First-principles data

compound & space group & method & result \\
\hline
YSeS & Immm, orthorhombic & r2SCAN shifted to the HSE06 gap & refractive index for 589 nm light polarised parallel to the a-axis 2.70; refractive index n$_b$ at 589 nm 3.15; refractive index n in the crystallographic c direction at λ = 589 nm 2.62 \\
Cs$_3$Sn$_2$I$_4$Br$_3$ & Imm2, orthorhombic & r2SCAN+rVV10 & distance to the convex hull 20 meV atom⁻¹; cohesive energy 2.92 eV atom⁻¹; crystal density 4.25 g cm⁻³; formation energy with SOC -1.283 eV atom⁻¹ \\
C18H17F3N2 & P-1 & r2SCAN+rVV10 & average atomic basin volume of carbon from Bader analysis 10.4 Å^3; average atomic basin volume of hydrogen from Bader analysis 6.6 Å^3; average atomic basin volume of nitrogen from Bader analysis 11.9 Å^3; average atomic basin volume of fluorine from Bader analysis 15.3 Å^3 \\
Ca$_2$AuSb & P4/mmm, tetragonal & HSE06 hybrid DFT & calculated E$_{gap}$ 0.00 eV \\
RbSn(SO$_4$)$_2$ & P-3, trigonal & r2SCAN meta-GGA & Curie temperature (Tc) 4.7 K; mean-field critical temperature 9.7 K; Weiss temperature 9.7 K; magnon bandwidth 7.5 meV \\
Mg$_6$Ga$_5$Bi & Cmmm, orthorhombic & r2SCAN meta-GGA & average volume per atom 19.9 Å³ per atom \\
MgVB$_3$ & Cmcm, orthorhombic & r2SCAN meta-GGA & average volume per atom 9.3 Å³ per atom \\
Na3Pb2USe6 & C2/m & r2SCAN+rVV10 & electron effective mass 11.00 m₀ \\
AcBiV$_2$O$_8$ & I-4m2, tetragonal & r2SCAN meta-GGA & distance to the convex hull 20 meV atom⁻¹; cohesive energy 5.84 eV atom⁻¹; crystal density 6.00 g cm⁻³; formation energy with SOC -2.635 eV atom⁻¹ \\
MnP-type molybdenum monoarsenide & - & r2SCAN meta-GGA & dip position in the reflection spectrum 540 nm; reflectance at the dip minimum 44 % \\
Ag2Ga8Al & C2/m & r2SCAN meta-GGA & interband ε$_2$ at 0.5 eV 117; interband ε$_2$ at 0.75 eV 97; interband ε$_2$ at 1 eV 69; interband ε$_2$ at 1.25 eV 49; interband ε$_2$ at 1.5 eV 45; interband ε$_2$ at 2 eV 34 \\
C$_8$H$_{14}$N$_2$O$_7$ & P-1, triclinic & r2SCAN+rVV10 & electron effective mass 25.00 m₀ \\